Simulation summary

r²SCAN gives Y5SbTe4 (I4/mmm) a net moment of 0.00 μB per atom.
r2SCAN+rVV10 gives Cd3TeS2 (Cmc21, No. 36) a net moment of 0.00 μB per atom.